Compound  Space group  System  Method  Result
TaCoTe2  P21/c  -  r2SCAN+D3(BJ)  E<sub>f</sub> -0.30 eV/atom
Ta<sub>2</sub>SnSe<sub>4</sub>  Imm2  -  hybrid DFT (HSE06)  calculated band gap 0.00 eV
Ca<sub>2</sub>NbN<sub>3</sub>  C2/c  -  SevenNet-0 (machine-learned potential)  atomic volume 15.8 Å^3/atom
HfInSe<sub>2</sub>  R3m  -  hybrid DFT (HSE06)  near-Fermi-level density of states (DOS, window half-width ≈ 0.2 eV) 0.339 states/eV per atom; Fermi-surface average of v<sub>F</sub> 5.991 10⁵ m/s
HfTa<sub>2</sub>NbC<sub>4</sub>  R3m  Pb<sub>Hf</sub>, site fraction 1/4  DFT (r2SCAN)  lattice constant a 3.194 angstrom; c 31.68 angstrom; average bond length at the dopant site (6 nearest neighbors) 2.395 angstrom; per-atom volume change ΔV/V<sub>0</sub> 1.826 %
Ca<sub>3</sub>Ga<sub>2</sub>Ge<sub>4</sub>  C2/m  (010) face, 6.1 Å thick  PET-MAD-S 1.6 (machine-learned potential)  specific surface energy 0.92 J/m²
Ga2NAs  R3m  neutral Ga-on-As antisite, 28-atom cell  DFT (PBEsol)  near-Fermi-level density of states (DOS, window half-width ≈ 0.4 eV) 0.177 states/eV per atom
Rh<sub>3</sub>Ni<sub>4</sub>  I4/mmm  -  DFT (LDA)  near-Fermi-level density of states (DOS, window half-width ≈ 0.2 eV) 1.858 states/eV per atom; electron spin polarization in an energy window around E<sub>F</sub> -21.04 %; maximum local spin moment 0.593 Bohr magnetons